Simulation summary

rhombohedral MgY2GeO6 [R-3, no. 148] by r2SCAN → ΔEf -3.10 eV atom⁻¹
PdPt3Si4 [Pm] by PBEsol → ΔEf -0.71 eV atom⁻¹
rhombohedral MgGa2HfO6 [R3, no. 146] by r2SCAN → ΔEf -2.78 eV atom⁻¹
Ni3Fe [P63/mmc] by LDA (remark: doubtful: it includes the strain energy of another functional's geometry) → ΔEf -0.06 eV atom⁻¹
monazite-type calcium sulfate by r2SCAN → ΔEf -2.38 eV atom⁻¹ [lab value: CaSO4 (α): formation enthalpy = -340.27 kcal/mol, or -2.4593 eV/atom (single crystal, 298 K)]
monoclinic Ti2Sn2SSe7 [Cm, no. 8] by rVV10 → ΔEf -0.68 eV atom⁻¹
monoclinic MnPd10 [C2/m, no. 12] by AM05 (remark: doubtful: it includes the strain energy of another functional's geometry) → ΔEf -0.06 eV atom⁻¹
tetragonal Ba2Zn7Al [P-4m2, no. 115] by HSE06 → ΔEf -0.17 eV atom⁻¹
rhombohedral CuInO3 [R3m, no. 160] by r2SCAN → ΔEf -1.15 eV atom⁻¹
tetragonal FeGaAl [I4mm, no. 107] by PBEsol → ΔEf -0.27 eV atom⁻¹
triclinic Zn6SiGe2O12 [P1, no. 1] by r2SCAN → ΔEf -1.91 eV atom⁻¹
orthorhombic ScCu2AlGa2 [Cccm, no. 66] by r2SCAN → ΔEf -0.35 eV atom⁻¹
orthorhombic ordered LaP0.8As0.2 [Immm, no. 71] by r2SCAN → ΔEf -1.83 eV atom⁻¹
rhombohedral NiCu8Ga6 [R-3, no. 148] by PBEsol → ΔEf -0.09 eV atom⁻¹
Ti2C [P-62m] by PBEsol → ΔEf -0.45 eV atom⁻¹
trigonal Zr2TaSiC4 [P3m1, no. 156] by PET-MAD-S 1.6 (machine-learned potential) → ΔEf -0.22 eV atom⁻¹
Ag8Al3 [C2/m] by MACE-MPA-0 (machine-learned potential) → ΔEf -0.06 eV atom⁻¹
V18CuNi2P3 [P3] by r2SCAN → ΔEf -0.38 eV atom⁻¹
trigonal GaTeSiAs [P3m1, no. 156] by GAM (remark: doubtful: it includes the strain energy of another functional's geometry) → ΔEf -0.07 eV atom⁻¹
hexagonal ZrNbAlC [P-6m2, no. 187] by SOGGA (remark: doubtful: it includes the strain energy of another functional's geometry) → ΔEf -0.64 eV atom⁻¹
trigonal Li2H6PtO6 [P-3, no. 147] by r2SCAN+D3(BJ) → ΔEf -1.28 eV atom⁻¹
orthorhombic ordered In0.5Al0.5S [Ima2, no. 46] by r2SCAN → ΔEf -0.96 eV atom⁻¹
tetragonal Lu2Ni2Sn [P4/mbm, no. 127] by PET-OMat-S (machine-learned potential) → ΔEf -0.63 eV atom⁻¹
rhombohedral MgScPd4Sn2 [R-3m, no. 166] by PET-OMat-S (machine-learned potential) → ΔEf -0.77 eV atom⁻¹